First-principles data

DD-PBE0 on HSE06 geometries run on elemental silicon, nitrogen interstitial defect paired with a carbon interstitial defect (Nᵢ–Cᵢ), charge 0, spin 1/2, about Cs symmetry, nucleus: N with 3 Si at 1.72 to 1.77 Å, part of the defect, 2.56 Å from the atom with the most spin finished: a_iso(¹⁴N) = -0.79 MHz, nitrogen-14 anisotropic hyperfine parameter (A∥ − a)/2 = 0.18 MHz, CQ(¹⁴N) = -1.84 MHz, Voronoi atomic spin population ρ = -0.001 electrons
scalar-relativistic r2SCAN run on niobium–cadmium neutral-atom pair in isolation, lowest state identified, spin-unrestricted SCF finished: 2M_S at R = 1.3 Å = 5, 2M_S at R = 1.4 Å = 5, 2M_S at R = 1.5 Å = 5, 2M_S at R = 1.6 Å = 5, 2M_S at R = 1.8 Å = 5, 2M_S at R = 2 Å = 5
ωB97M-V//ωB97X-D3(BJ) run on gas-phase dissociation HfCl2(OiPr)⁻ → HfCl(OiPr)⁻ + Cl (remark: not checked against measurements) finished: reaction energy for dissociation at 0 K = 5.30 eV
transition-state theory on r2SCAN+rVV10 run on hydroxylated ZrO₂ (monoclinic) (1̄11), 4.5 bridging OH/nm^2, reaction O-Zr(C5H5)(NMe2)2* + H2O → O-Zr(C5H5)(NMe2)(OH)* + HNMe2 (co-reactant's ligand exchange; following O-H* + ZrCp(NMe2)3 → O-Zr(C5H5)(NMe2)2* + HNMe2; the grafted Zr is bonded to two O of the surface), A = 1.33 nm² per surface cell (remark: this method missed its lab check on barriers; a higher saddle may lie on the way; the barrier may be largely the molecule's release from another site) finished: log10 of the number of barrier crossings per second per free site from the gas at 1 Torr, 300 °C = -2.9, log10 of the number of barrier crossings per second per free site from the gas at 1 Torr, 400 °C = -2.2, log10 k (s⁻¹) for barrier crossing from the adsorbed state, 100 °C = -9.0, log10 k (s⁻¹) for barrier crossing from the adsorbed state, 200 °C = -4.4, log10 k (s⁻¹) for barrier crossing from the adsorbed state, 300 °C = -1.5, log10 k (s⁻¹) for barrier crossing from the adsorbed state, 400 °C = 0.6